With LAK, we obtain for Cu<sub>2</sub>HgSnSe<sub>2</sub>S<sub>2</sub> in #42 (remark: doubtful: it includes the strain energy of another functional's geometry) a mixing energy relative to Cu<sub>2</sub>HgSnSe<sub>4</sub> and Cu<sub>2</sub>HgSnS<sub>4</sub> in the I-42m structure of 6.489 meV/atom.

With HSE06 hybrid DFT, we obtain for Cu<sub>2</sub>HgSnSe<sub>3</sub>S in #8 a mixing energy relative to Cu<sub>2</sub>HgSnSe<sub>4</sub> and Cu<sub>2</sub>HgSnS<sub>4</sub> in the I-42m structure of 2.252 meV/atom.